Relaxed structures from a DFT study of Rh on Zn's site in ZnO (P63mc)

They can include metastable forms and reference structures, such as a clean host or a free molecule. Learned potentials proposed many of the starting structures, and made any amorphous part.

A periodic cell (O150RhZn149, charge +2, net moment 1 μB), relaxed in HSE06:
300
Lattice="16.2469 0 0 -8.1234 14.0702 0 0 0 15.663" pbc="T T T"
O -0.008 1.871 1.986
O 3.242 1.873 1.98
O 6.493 1.875 1.979
O 9.743 1.88 1.978
O 12.998 1.876 1.98
O -1.622 4.693 1.982
O 1.623 4.686 1.979
O 4.87 4.686 1.979
O 8.119 4.688 1.977
O 11.373 4.693 1.98
O -3.246 7.507 1.976
O 0.004 7.508 1.982
O 3.25 7.502 1.983
O 6.499 7.499 1.978
O 9.75 7.504 1.98
O -4.871 10.32 1.982
O -1.62 10.321 1.982
O 1.633 10.324 1.983
O 4.875 10.297 1.995
O 8.123 10.32 1.98
O -6.508 13.129 1.986
O -3.255 13.134 1.979
O -0.003 13.135 1.983
O 3.231 13.145 1.995
O 6.505 13.137 2
Zn 4.864 12.189 2.145
Zn 1.624 0.939 2.601
Zn 4.869 0.939 2.599
Zn 8.114 0.945 2.597
Zn 11.365 0.975 2.596
Zn 14.619 0.963 2.609
Zn 3.247 3.748 2.599
Zn 0 3.755 2.599
Zn 6.495 3.751 2.598
Zn 9.745 3.763 2.594
Zn 12.998 3.766 2.596
Zn -1.624 6.571 2.599
Zn 1.62 6.557 2.597
Zn 4.875 6.555 2.597
Zn 8.131 6.56 2.594
Zn 11.379 6.571 2.598
Zn -3.245 9.38 2.599
Zn -0.004 9.379 2.601
Zn 3.227 9.358 2.606
Zn 6.526 9.356 2.596
Zn 9.759 9.375 2.596
Zn -4.872 12.194 2.599
Zn -1.635 12.196 2.597
Zn 1.594 12.187 2.606
Zn 8.142 12.18 2.609
O 1.608 0.929 4.593
O 4.866 0.937 4.587
O 8.124 0.942 4.589
O 14.599 0.914 4.611
O 11.37 0.956 4.591
O -0.008 3.741 4.59
O 3.244 3.747 4.587
O 6.497 3.752 4.586
O 9.752 3.763 4.583
O 13 3.756 4.588
O -1.618 6.572 4.587
O 1.623 6.56 4.587
O 4.877 6.565 4.589
O 8.134 6.565 4.583
O 11.382 6.572 4.586
O -3.241 9.384 4.587
O 0.016 9.39 4.594
O 3.254 9.376 4.604
O 6.513 9.37 4.591
O 9.752 9.382 4.588
O -4.888 12.194 4.59
O -1.631 12.197 4.587
O 1.623 12.201 4.604
O 8.09 12.187 4.611
Zn -0.001 1.88 5.211
Zn 3.242 1.873 5.208
Zn 6.487 1.879 5.207
Zn 9.725 1.906 5.21
Zn 12.99 1.904 5.221
Zn -1.622 4.702 5.207
Zn 1.621 4.681 5.206
Zn 4.87 4.68 5.207
Zn 8.12 4.689 5.203
Zn 11.374 4.702 5.207
Zn -3.242 7.509 5.21
Zn 0.003 7.507 5.208
Zn 3.244 7.472 5.208
Zn 6.512 7.47 5.21
Zn 9.758 7.501 5.207
Zn 4.89 10.187 5.221
Zn -4.863 10.316 5.207
Zn -1.622 10.32 5.208
Zn 1.624 10.319 5.222
Zn 8.143 10.299 5.221
Zn -6.497 13.131 5.211
Zn -3.26 13.135 5.206
Zn -0.031 13.144 5.208
Zn 3.144 13.213 5.221
Zn 6.534 13.154 5.217
O 4.819 12.163 5.461
O -0.026 1.85 7.202
O 3.232 1.867 7.195
O 6.489 1.875 7.194
O 9.732 1.9 7.198
O 12.995 1.899 7.21
O -1.612 4.7 7.195
O 1.623 4.682 7.194
O 4.867 4.683 7.194
O 8.115 4.686 7.19
O 11.372 4.698 7.195
O -3.236 7.513 7.196
O 0.023 7.52 7.195
O 3.263 7.504 7.199
O 6.511 7.479 7.198
O 9.754 7.502 7.195
O -4.86 10.326 7.195
O -1.601 10.331 7.195
O 8.141 10.306 7.21
O 1.68 10.351 7.216
O -6.535 13.124 7.202
O -3.258 13.136 7.194
O 0.006 13.145 7.199
O 4.978 10.237 7.31
O 6.432 13.095 7.326
O 3.232 13.264 7.311
Rh 4.799 12.151 7.512
Zn 1.621 0.937 7.833
Zn 4.864 0.942 7.823
Zn 8.107 0.958 7.833
Zn 3.247 3.743 7.823
Zn 6.492 3.749 7.823
Zn 0.003 3.753 7.824
Zn 9.739 3.784 7.829
Zn 13.006 3.804 7.83
Zn 1.624 6.549 7.825
Zn 4.883 6.543 7.833
Zn 8.146 6.544 7.829
Zn -1.609 6.581 7.82
Zn 11.388 6.576 7.822
Zn -3.229 9.388 7.82
Zn 0.009 9.386 7.823
Zn 9.796 9.363 7.83
Zn -4.872 12.198 7.824
Zn -1.64 12.204 7.825
Zn 14.6 1.031 7.896
Zn 11.352 1.11 7.916
Zn 3.205 9.313 7.892
Zn 6.636 9.278 7.916
Zn 8.192 12.13 7.896
Zn 1.544 12.19 7.892
O 4.839 12.175 9.571
O 1.614 0.933 9.811
O 4.868 0.937 9.806
O 8.123 0.943 9.812
O 14.605 0.933 9.843
O -0.004 3.742 9.806
O 3.245 3.748 9.806
O 6.499 3.753 9.807
O 9.751 3.758 9.811
O 13.002 3.761 9.81
O -1.615 6.572 9.803
O 1.63 6.565 9.806
O 4.877 6.564 9.812
O 8.129 6.567 9.811
O 11.38 6.571 9.805
O -3.24 9.387 9.803
O 0.012 9.388 9.803
O 3.251 9.377 9.84
O 9.758 9.381 9.81
O -4.885 12.197 9.806
O -1.624 12.201 9.806
O 1.622 12.198 9.84
O 8.11 12.183 9.842
O 11.374 0.964 9.862
O 6.521 9.369 9.862
Zn 3.245 1.875 10.437
Zn 6.487 1.879 10.437
Zn -1.617 4.702 10.439
Zn 1.622 4.685 10.436
Zn 4.87 4.68 10.437
Zn 8.12 4.689 10.441
Zn 11.374 4.701 10.441
Zn -3.241 7.51 10.432
Zn 0.006 7.508 10.435
Zn 9.757 7.5 10.441
Zn -4.861 10.32 10.438
Zn -1.619 10.323 10.435
Zn 4.884 10.32 10.409
Zn -3.255 13.134 10.436
Zn 3.255 13.142 10.409
Zn 6.463 13.112 10.397
Zn 0.006 1.878 10.456
Zn 9.722 1.897 10.467
Zn 12.999 1.912 10.481
Zn 3.252 7.48 10.457
Zn 6.503 7.473 10.467
Zn 1.617 10.315 10.466
Zn 8.154 10.303 10.481
Zn -6.494 13.138 10.456
Zn -0.02 13.148 10.457
O -0.003 1.871 12.431
O 3.244 1.874 12.42
O 6.494 1.876 12.42
O 9.741 1.878 12.44
O 12.998 1.884 12.448
O -1.622 4.693 12.42
O 1.621 4.689 12.419
O 4.871 4.687 12.42
O 8.122 4.69 12.422
O 11.374 4.692 12.422
O -3.245 7.508 12.416
O 0.005 7.509 12.418
O 3.252 7.501 12.432
O 6.497 7.498 12.44
O 9.75 7.505 12.422
O -4.871 10.32 12.42
O -1.619 10.321 12.418
O 1.627 10.32 12.436
O 4.876 10.341 12.399
O 8.13 10.316 12.448
O -6.505 13.133 12.431
O -3.253 13.131 12.419
O -0.002 13.138 12.432
O 3.27 13.124 12.399
O 6.468 13.115 12.39
Zn 4.869 0.938 13.045
Zn 11.368 0.941 13.035
Zn 14.622 0.931 13.034
Zn 3.246 3.75 13.045
Zn 6.496 3.751 13.046
Zn -1.622 6.571 13.044
Zn 1.62 6.562 13.049
Zn 11.38 6.571 13.045
Zn -3.244 9.382 13.044
Zn 3.252 9.376 13.033
Zn 6.498 9.375 13.035
Zn -1.632 12.194 13.049
Zn 1.622 12.2 13.033
Zn 8.117 12.198 13.034
Zn 1.627 0.94 13.057
Zn 8.111 0.944 13.058
Zn -0.002 3.754 13.05
Zn 9.749 3.762 13.053
Zn 13 3.77 13.058
Zn 4.872 6.553 13.058
Zn 8.132 6.563 13.053
Zn -0.005 9.378 13.054
Zn 9.764 9.375 13.058
Zn -4.874 12.193 13.05
Zn 4.868 12.192 13.091
O 1.619 0.936 15.041
O 4.87 0.938 15.03
O 8.12 0.939 15.041
O 11.369 0.948 15.028
O 14.621 0.942 15.026
O 3.246 3.75 15.03
O -0.003 3.753 15.035
O 6.497 3.752 15.031
O 9.749 3.759 15.036
O 12.999 3.758 15.041
O -1.622 6.569 15.029
O 1.621 6.563 15.034
O 4.872 6.564 15.041
O 8.13 6.565 15.035
O 11.377 6.57 15.029
O -3.246 9.382 15.029
O 0 9.381 15.037
O 3.243 9.373 15.026
O 6.505 9.373 15.028
O 9.754 9.379 15.041
O -4.876 12.193 15.035
O -1.63 12.193 15.034
O 1.615 12.194 15.026
O 8.126 12.193 15.026
O 4.87 12.193 15.113
Zn 12.997 1.888 15.647
Zn 4.874 10.258 15.62
Zn 8.133 10.313 15.647
Zn 3.196 13.164 15.62
Zn 6.544 13.159 15.625
Zn 0.004 1.885 15.657
Zn 3.249 1.876 15.655
Zn 6.49 1.878 15.655
Zn 9.736 1.89 15.651
Zn -1.622 4.699 15.657
Zn 1.624 4.687 15.654
Zn 4.871 4.682 15.655
Zn 8.119 4.688 15.654
Zn 11.373 4.699 15.656
Zn -3.246 7.507 15.652
Zn -0.002 7.503 15.657
Zn 3.243 7.49 15.655
Zn 6.504 7.488 15.651
Zn 9.755 7.501 15.656
Zn -4.866 10.317 15.657
Zn -1.627 10.318 15.657
Zn 1.618 10.315 15.651
Zn -6.49 13.132 15.657
Zn -3.253 13.135 15.654
Zn -0.017 13.135 15.655

A periodic cell (O150RhZn149, charge +1, net moment 2 μB), relaxed in HSE06:
300
Lattice="16.2469 0 0 -8.1234 14.0702 0 0 0 15.663" pbc="T T T"
O -0.001 1.876 1.977
O 3.249 1.876 1.98
O 6.498 1.876 1.98
O 9.747 1.876 1.977
O 12.997 1.872 1.973
O -1.626 4.69 1.981
O 1.626 4.689 1.978
O 4.873 4.691 1.98
O 8.121 4.689 1.978
O 11.373 4.69 1.981
O -3.25 7.505 1.98
O 0 7.505 1.981
O 3.25 7.505 1.977
O 6.497 7.505 1.977
O 9.747 7.505 1.981
O -4.876 10.319 1.981
O -1.624 10.319 1.981
O 1.628 10.321 1.973
O 4.873 10.304 1.984
O 8.119 10.321 1.973
O -6.5 13.133 1.977
O -3.25 13.135 1.978
O 0 13.133 1.977
O 3.236 13.14 1.984
O 6.511 13.14 1.984
Zn 4.873 12.195 2.177
Zn 1.627 0.94 2.602
Zn 4.873 0.94 2.603
Zn 8.119 0.94 2.602
Zn 11.369 0.963 2.607
Zn 14.625 0.963 2.607
Zn 0.002 3.757 2.599
Zn 3.25 3.752 2.603
Zn 6.497 3.752 2.603
Zn 9.745 3.757 2.599
Zn 12.997 3.756 2.602
Zn -1.627 6.567 2.603
Zn 1.622 6.563 2.599
Zn 4.873 6.563 2.602
Zn 8.125 6.563 2.599
Zn 11.373 6.567 2.603
Zn -3.25 9.379 2.603
Zn -0.004 9.379 2.602
Zn 3.229 9.365 2.607
Zn 6.518 9.365 2.607
Zn 9.751 9.379 2.602
Zn -4.87 12.195 2.599
Zn -1.63 12.195 2.599
Zn 1.601 12.185 2.607
Zn 8.146 12.185 2.607
O 1.62 0.936 4.59
O 4.873 0.938 4.588
O 8.126 0.936 4.59
O 11.374 0.941 4.592
O 14.62 0.941 4.592
O 12.997 3.747 4.59
O -0.002 3.755 4.585
O 3.248 3.753 4.588
O 6.499 3.753 4.588
O 9.749 3.755 4.585
O -1.626 6.567 4.589
O 1.621 6.567 4.585
O 4.873 6.571 4.59
O 8.126 6.567 4.585
O 11.373 6.567 4.589
O -3.25 9.38 4.589
O 0.004 9.383 4.59
O 3.246 9.381 4.592
O 6.501 9.381 4.592
O 9.743 9.383 4.59
O -4.873 12.192 4.585
O -1.627 12.192 4.585
O 1.623 12.192 4.592
O 8.124 12.192 4.592
Zn 0.01 1.891 5.217
Zn 3.251 1.878 5.212
Zn 6.496 1.878 5.212
Zn 9.737 1.891 5.217
Zn 12.997 1.884 5.229
Zn -1.626 4.694 5.212
Zn 1.625 4.69 5.21
Zn 4.873 4.688 5.212
Zn 8.122 4.69 5.21
Zn 11.373 4.694 5.212
Zn -3.25 7.505 5.213
Zn -0.004 7.503 5.212
Zn 3.241 7.488 5.217
Zn 6.506 7.488 5.217
Zn 9.75 7.503 5.212
Zn -4.872 10.317 5.211
Zn -1.628 10.317 5.211
Zn 1.618 10.315 5.229
Zn 8.129 10.315 5.229
Zn -6.481 13.135 5.217
Zn -3.25 13.133 5.21
Zn -0.019 13.135 5.217
Zn 4.873 10.213 5.265
Zn 3.158 13.185 5.265
Zn 6.589 13.185 5.265
O 4.873 12.195 5.451
O 0.013 1.896 7.2
O 3.25 1.878 7.197
O 6.496 1.878 7.197
O 9.734 1.896 7.2
O 12.997 1.88 7.214
O -1.624 4.692 7.198
O 1.627 4.689 7.195
O 4.873 4.688 7.197
O 8.119 4.689 7.195
O 11.371 4.692 7.198
O -3.25 7.505 7.198
O -0.001 7.503 7.198
O 3.239 7.483 7.2
O 6.508 7.483 7.2
O 9.748 7.503 7.198
O -4.873 10.319 7.198
O -1.628 10.319 7.198
O 1.621 10.317 7.214
O 8.126 10.317 7.214
O -6.476 13.135 7.2
O -3.25 13.137 7.195
O -0.024 13.135 7.2
O 4.873 10.164 7.284
O 3.115 13.21 7.284
O 6.632 13.21 7.284
Rh 4.873 12.195 7.526
Zn 1.631 0.943 7.827
Zn 4.873 0.941 7.823
Zn 8.116 0.943 7.827
Zn 0.005 3.769 7.83
Zn 3.251 3.751 7.823
Zn 6.496 3.751 7.823
Zn 9.741 3.769 7.83
Zn 12.997 3.773 7.829
Zn -1.628 6.568 7.825
Zn 1.612 6.553 7.83
Zn 4.873 6.558 7.827
Zn 8.134 6.553 7.83
Zn 11.375 6.568 7.825
Zn -3.25 9.378 7.825
Zn -0.018 9.371 7.829
Zn 9.765 9.371 7.829
Zn -4.857 12.192 7.83
Zn -1.643 12.192 7.83
Zn 11.353 1.02 7.88
Zn 14.64 1.02 7.88
Zn 3.187 9.323 7.88
Zn 6.559 9.323 7.88
Zn 1.544 12.17 7.88
Zn 8.203 12.17 7.88
O 4.873 12.195 9.604
O 1.624 0.939 9.812
O 4.873 0.938 9.809
O 8.122 0.939 9.812
O 11.374 0.953 9.848
O 14.62 0.953 9.848
O -0.001 3.754 9.814
O 3.248 3.753 9.809
O 6.499 3.753 9.809
O 9.747 3.754 9.814
O 12.997 3.76 9.812
O -1.626 6.567 9.809
O 1.622 6.566 9.814
O 4.873 6.566 9.812
O 8.124 6.566 9.814
O 11.373 6.567 9.809
O -3.25 9.38 9.809
O -0.007 9.377 9.812
O 3.235 9.375 9.848
O 6.511 9.375 9.848
O 9.754 9.377 9.812
O -4.873 12.194 9.814
O -1.627 12.194 9.814
O 1.612 12.186 9.848
O 8.134 12.186 9.848
Zn 3.252 1.878 10.435
Zn 6.495 1.878 10.435
Zn -1.624 4.695 10.44
Zn 1.626 4.689 10.44
Zn 4.873 4.687 10.435
Zn 8.121 4.689 10.44
Zn 11.37 4.695 10.44
Zn -3.25 7.505 10.436
Zn -0.004 7.501 10.44
Zn 9.751 7.501 10.44
Zn -4.87 10.318 10.44
Zn -1.63 10.318 10.44
Zn 4.873 10.336 10.385
Zn -3.25 13.135 10.44
Zn 3.263 13.124 10.384
Zn 6.484 13.124 10.385
Zn 0.014 1.885 10.452
Zn 9.733 1.885 10.451
Zn 12.997 1.898 10.461
Zn 3.249 7.488 10.452
Zn 6.498 7.488 10.451
Zn 1.605 10.308 10.461
Zn 8.142 10.308 10.461
Zn -6.485 13.141 10.451
Zn -0.015 13.141 10.451
O 0.004 1.877 12.432
O 3.25 1.877 12.42
O 6.497 1.877 12.42
O 9.742 1.877 12.432
O 12.997 1.883 12.439
O -1.625 4.691 12.424
O 1.624 4.69 12.424
O 4.873 4.689 12.421
O 8.122 4.69 12.424
O 11.372 4.691 12.424
O -3.25 7.505 12.421
O -0.001 7.504 12.424
O 3.251 7.5 12.432
O 6.496 7.5 12.432
O 9.748 7.504 12.424
O -4.874 10.319 12.424
O -1.626 10.319 12.424
O 1.619 10.316 12.439
O 4.873 10.34 12.39
O 8.128 10.316 12.439
O -6.496 13.137 12.432
O -3.25 13.133 12.424
O -0.004 13.137 12.432
O 3.268 13.122 12.39
O 6.479 13.122 12.39
Zn 4.873 0.939 13.046
Zn 11.37 0.935 13.023
Zn 14.624 0.935 13.023
Zn -0.001 3.757 13.049
Zn 3.249 3.752 13.046
Zn 6.497 3.752 13.046
Zn 9.748 3.757 13.049
Zn -1.627 6.567 13.047
Zn 1.62 6.565 13.049
Zn 8.126 6.565 13.049
Zn 11.374 6.567 13.047
Zn -3.25 9.379 13.047
Zn 3.253 9.38 13.023
Zn 6.494 9.38 13.023
Zn -4.871 12.192 13.049
Zn -1.629 12.192 13.049
Zn 1.626 12.199 13.023
Zn 8.121 12.199 13.023
Zn 1.631 0.943 13.053
Zn 8.115 0.943 13.053
Zn 12.997 3.762 13.054
Zn 4.873 6.558 13.053
Zn -0.009 9.376 13.054
Zn 9.756 9.376 13.054
Zn 4.873 12.195 13.067
O 1.625 0.939 15.038
O 4.873 0.939 15.032
O 8.122 0.939 15.038
O 11.37 0.945 15.019
O 14.624 0.945 15.019
O -0.002 3.756 15.035
O 3.249 3.752 15.032
O 6.498 3.752 15.032
O 9.748 3.756 15.035
O 12.997 3.756 15.038
O -1.626 6.567 15.033
O 1.62 6.566 15.035
O 4.873 6.566 15.038
O 8.126 6.566 15.035
O 11.373 6.567 15.033
O -3.25 9.379 15.033
O -0.004 9.379 15.038
O 3.244 9.375 15.019
O 6.503 9.375 15.019
O 9.751 9.379 15.038
O -4.872 12.192 15.035
O -1.628 12.192 15.035
O 1.617 12.193 15.019
O 8.13 12.193 15.019
O 4.873 12.195 15.091
Zn 12.997 1.883 15.644
Zn 1.619 10.315 15.644
Zn 4.873 10.268 15.614
Zn 8.128 10.315 15.644
Zn 3.205 13.158 15.614
Zn 6.542 13.158 15.614
Zn 0.005 1.885 15.652
Zn 3.252 1.878 15.657
Zn 6.495 1.878 15.657
Zn 9.742 1.885 15.652
Zn -1.625 4.695 15.658
Zn 1.626 4.689 15.655
Zn 4.873 4.687 15.657
Zn 8.121 4.689 15.655
Zn 11.372 4.695 15.658
Zn -3.25 7.505 15.657
Zn -0.004 7.502 15.658
Zn 3.244 7.495 15.652
Zn 6.503 7.495 15.652
Zn 9.751 7.502 15.658
Zn -4.871 10.317 15.658
Zn -1.629 10.317 15.658
Zn -6.489 13.133 15.652
Zn -3.25 13.135 15.655
Zn -0.011 13.133 15.652

A periodic cell (O150RhZn149, net moment 3 μB), relaxed in HSE06:
300
Lattice="16.2469 0 0 -8.1234 14.0702 0 0 0 15.663" pbc="T T T"
Zn 3.24 1.884 -0.002
Zn 9.755 1.884 -0.002
Zn 1.627 4.679 -0.002
Zn 11.369 4.679 -0.002
Zn -3.267 7.471 0
Zn 0.015 7.471 0
Zn -4.913 10.321 0
Zn 1.661 10.321 0
Zn 4.884 10.321 -0.002
Zn 8.111 10.321 -0.002
Zn -3.271 13.163 0
Zn 0.02 13.163 0
O -0.002 1.876 1.983
O 3.246 1.877 1.985
O 6.498 1.876 1.982
O 9.75 1.877 1.985
O 12.997 1.876 1.983
O -1.626 4.691 1.983
O 1.623 4.688 1.985
O 4.873 4.69 1.982
O 8.123 4.69 1.982
O 11.372 4.688 1.985
O -3.253 7.501 1.985
O 0.001 7.501 1.985
O 3.248 7.504 1.982
O 6.498 7.505 1.982
O 9.747 7.504 1.982
O -4.879 10.318 1.985
O 1.627 10.318 1.986
O 4.875 10.32 1.985
O 8.12 10.32 1.985
O -6.499 13.132 1.983
O -3.252 13.136 1.986
O 0 13.136 1.986
O 3.247 13.132 1.983
O 6.498 13.133 1.983
O -1.626 10.318 2.128
Zn 1.622 0.938 2.607
Zn 4.872 0.944 2.609
Zn 8.124 0.944 2.609
Zn 11.373 0.938 2.607
Zn 14.621 0.938 2.608
Zn -0.002 3.751 2.607
Zn 3.249 3.753 2.609
Zn 6.498 3.753 2.605
Zn 9.746 3.753 2.609
Zn 12.997 3.751 2.607
Zn -1.626 6.567 2.611
Zn 1.628 6.562 2.609
Zn 4.874 6.566 2.605
Zn 8.122 6.566 2.605
Zn 11.368 6.562 2.609
Zn -3.271 9.369 2.634
Zn 0.019 9.369 2.634
Zn 3.254 9.379 2.609
Zn 6.498 9.379 2.609
Zn 9.742 9.379 2.609
Zn -4.874 12.194 2.611
Zn -1.626 12.218 2.634
Zn 1.623 12.194 2.611
Zn 4.873 12.196 2.607
Zn 8.122 12.196 2.607
O 1.623 0.939 4.593
O 4.872 0.94 4.595
O 8.124 0.94 4.595
O 11.373 0.939 4.593
O 14.621 0.938 4.594
O -0.001 3.751 4.593
O 3.249 3.753 4.594
O 6.498 3.753 4.591
O 9.746 3.753 4.594
O 12.996 3.751 4.593
O -1.626 6.566 4.597
O 1.625 6.564 4.595
O 4.873 6.566 4.591
O 8.122 6.566 4.591
O 11.371 6.564 4.594
O -3.261 9.374 4.619
O 0.009 9.374 4.619
O 3.251 9.38 4.595
O 6.498 9.38 4.594
O 9.745 9.38 4.595
O -4.876 12.195 4.597
O -1.626 12.206 4.619
O 1.624 12.195 4.597
O 4.874 12.195 4.593
O 8.121 12.195 4.593
Zn -0.002 1.876 5.218
Zn 3.247 1.877 5.218
Zn 6.498 1.878 5.216
Zn 9.749 1.877 5.217
Zn 12.997 1.876 5.218
Zn -1.626 4.688 5.217
Zn 1.624 4.688 5.218
Zn 4.874 4.691 5.217
Zn 8.122 4.691 5.217
Zn 11.372 4.688 5.218
Zn -3.252 7.498 5.227
Zn 0.001 7.498 5.227
Zn 3.249 7.504 5.216
Zn 6.498 7.503 5.217
Zn 9.746 7.504 5.216
Zn -4.882 10.32 5.227
Zn -1.626 10.318 5.211
Zn 1.63 10.32 5.227
Zn 4.875 10.319 5.218
Zn 8.121 10.319 5.217
Zn -6.502 13.134 5.217
Zn -3.255 13.137 5.227
Zn 0.004 13.137 5.227
Zn 3.25 13.133 5.217
Zn 6.498 13.133 5.218
O -0.002 1.876 7.204
O 3.247 1.877 7.203
O 6.498 1.878 7.202
O 9.749 1.877 7.203
O 12.997 1.876 7.204
O -1.626 4.687 7.202
O 1.623 4.689 7.203
O 4.873 4.69 7.202
O 8.122 4.69 7.202
O 11.372 4.689 7.203
O -3.252 7.501 7.212
O 0 7.501 7.212
O 3.25 7.503 7.202
O 6.498 7.504 7.202
O 9.745 7.503 7.202
O -4.878 10.319 7.212
O -1.626 10.318 7.204
O 1.627 10.319 7.212
O 4.874 10.319 7.203
O 8.121 10.319 7.203
O -6.503 13.134 7.202
O -3.252 13.135 7.212
O 0.001 13.135 7.212
O 3.251 13.134 7.202
O 6.498 13.133 7.204
Zn 1.623 0.939 7.828
Zn 4.873 0.943 7.827
Zn 8.122 0.943 7.827
Zn 11.372 0.939 7.828
Zn 14.621 0.938 7.828
Zn -0.001 3.751 7.828
Zn 3.249 3.753 7.827
Zn 6.498 3.753 7.827
Zn 9.747 3.753 7.827
Zn 12.996 3.751 7.828
Zn -1.626 6.562 7.827
Zn 1.627 6.564 7.827
Zn 4.874 6.566 7.827
Zn 8.121 6.566 7.827
Zn 11.368 6.564 7.827
Zn -3.249 9.381 7.827
Zn -0.002 9.381 7.827
Zn 3.252 9.378 7.827
Zn 6.498 9.38 7.827
Zn 9.743 9.378 7.827
Zn -4.879 12.197 7.827
Zn -1.626 12.193 7.827
Zn 1.628 12.197 7.827
Zn 4.874 12.195 7.828
Zn 8.122 12.195 7.828
O 1.623 0.939 9.814
O 4.873 0.943 9.811
O 8.122 0.943 9.811
O 11.372 0.939 9.814
O 14.621 0.938 9.814
O -0.001 3.751 9.814
O 3.249 3.753 9.812
O 6.498 3.753 9.813
O 9.746 3.753 9.812
O 12.996 3.751 9.814
O -1.626 6.561 9.81
O 1.628 6.564 9.811
O 4.874 6.566 9.813
O 8.121 6.566 9.813
O 11.367 6.564 9.811
O -3.25 9.381 9.817
O -0.001 9.381 9.817
O 3.253 9.378 9.811
O 6.498 9.38 9.812
O 9.743 9.378 9.811
O -4.88 12.197 9.81
O -1.626 12.194 9.817
O 1.628 12.197 9.81
O 4.874 12.195 9.814
O 8.122 12.195 9.814
Zn -0.001 1.876 10.438
Zn 3.247 1.877 10.437
Zn 6.498 1.878 10.438
Zn 9.748 1.877 10.437
Zn 12.997 1.876 10.438
Zn -1.626 4.687 10.44
Zn 1.624 4.689 10.437
Zn 4.873 4.69 10.437
Zn 8.122 4.69 10.437
Zn 11.371 4.689 10.437
Zn -3.252 7.498 10.426
Zn 0 7.498 10.426
Zn 3.25 7.503 10.438
Zn 6.498 7.504 10.437
Zn 9.745 7.503 10.438
Zn -4.881 10.321 10.426
Zn -1.626 10.318 10.44
Zn 1.629 10.32 10.426
Zn 4.875 10.319 10.437
Zn 8.121 10.319 10.437
Zn -6.502 13.134 10.44
Zn -3.255 13.136 10.426
Zn 0.004 13.136 10.426
Zn 3.251 13.134 10.44
Zn 6.498 13.133 10.439
O -0.002 1.876 12.424
O 3.245 1.878 12.422
O 6.498 1.877 12.424
O 9.75 1.878 12.422
O 12.997 1.876 12.424
O -1.626 4.687 12.426
O 1.624 4.687 12.422
O 4.873 4.69 12.423
O 8.122 4.69 12.423
O 11.372 4.687 12.422
O -3.251 7.491 12.41
O 0 7.491 12.41
O 3.249 7.504 12.424
O 6.498 7.504 12.423
O 9.747 7.504 12.424
O -4.887 10.325 12.41
O -1.626 10.318 12.438
O 1.636 10.325 12.41
O 4.876 10.32 12.422
O 8.119 10.32 12.422
O -6.503 13.134 12.426
O -3.262 13.14 12.41
O 0.01 13.14 12.41
O 3.251 13.134 12.426
O 6.498 13.133 12.424
Zn 1.623 0.939 13.048
Zn 4.871 0.941 13.047
Zn 8.125 0.941 13.047
Zn 11.372 0.939 13.048
Zn 14.621 0.938 13.048
Zn 0 3.751 13.048
Zn 3.249 3.753 13.047
Zn 6.498 3.753 13.048
Zn 9.746 3.753 13.047
Zn 12.996 3.751 13.048
Zn -1.626 6.565 13.046
Zn 1.625 6.563 13.047
Zn 4.873 6.566 13.048
Zn 8.122 6.566 13.048
Zn 11.37 6.563 13.047
Zn -3.269 9.369 13.014
Zn 0.018 9.369 13.014
Zn 3.252 9.381 13.047
Zn 6.498 9.38 13.047
Zn 9.743 9.381 13.047
Zn -4.876 12.195 13.046
Zn -1.626 12.216 13.015
Zn 1.625 12.195 13.046
Zn 4.874 12.194 13.048
Zn 8.121 12.194 13.048
O 1.621 0.939 15.036
O 11.374 0.939 15.036
O 14.621 0.938 15.034
O 4.863 0.962 15.032
O 8.132 0.962 15.032
O -0.002 3.75 15.036
O 12.997 3.75 15.036
O 3.25 3.753 15.033
O 6.498 3.756 15.034
O 9.745 3.753 15.033
O 1.639 6.546 15.032
O 11.356 6.546 15.032
O -1.626 6.563 15.035
O 4.876 6.564 15.034
O 8.119 6.564 15.034
O -3.372 9.31 14.986
O 0.12 9.31 14.986
O 3.274 9.377 15.032
O 6.498 9.378 15.033
O 9.721 9.377 15.032
O -4.878 12.196 15.035
O 1.626 12.196 15.035
O 4.875 12.196 15.036
O 8.12 12.196 15.036
O -1.626 12.334 14.986
Rh -1.626 10.318 15.645
Zn -0.003 1.875 15.66
Zn 6.498 1.88 15.656
Zn 12.999 1.875 15.66
Zn -1.626 4.686 15.659
Zn 4.873 4.69 15.658
Zn 8.122 4.69 15.658
Zn 3.252 7.502 15.656
Zn 6.498 7.504 15.658
Zn 9.744 7.502 15.656
Zn -6.504 13.135 15.659
Zn 3.252 13.135 15.66
Zn 6.498 13.135 15.66
